WC (tungsten monocarbide) (P-6m2), vacancy-assisted Pd migration, on W's site, paired with a vacancy of W
functional: DFT (r2SCAN)
remark: not checked against measurements
solute–vacancy binding energy (positive = attractive): 0.89 eV

CuAu-I ordered InGaAs2 (P-4m2), Pd on Ga's site, net spin 0 μB at charge +1 and 1 μB at charge 0
functional: DD-r2SCAN
generalized coordinate change ΔQ, charge states +1/0: 1.20 amu^½ Å
maximum atomic displacement between charge states +1 and 0: 0.04 angstrom

C54 TiSi2 (113) twin boundary with Ni substituting for Si, 2.79 solute atoms per nm², with a the shortest axis and c the longest
functional: r2SCAN + Landauer transport
remark: this method missed its lab check on pure metals' clean boundaries; the solute changed the boundary's structure; may not be converged
solute contribution to the specific grain boundary resistance: -0.060 fΩ m²
AR: 1.61 fΩ m²
mean reflection coefficient for electrons: 49.2 %
area-normalized Landauer conductance: 0.3049 ×10¹⁵ S/m²

elementary step HCOOH* ⟶ COOH* + H* on a Ru(10-15) surface precovered with 2,4-dimethylpentadienyl (C7H11) at 1.2 nm⁻², 1.69 nm² cell, dmpd: 2,4-dimethylpentadienyl
functional: rev-vdW-DF2
remark: this method missed its lab check on clean surfaces' barriers
forward barrier Ea,fwd, referenced to the adsorbed reactant: 0.38 eV
activation barrier for the back reaction starting from separately adsorbed products: 0.93 eV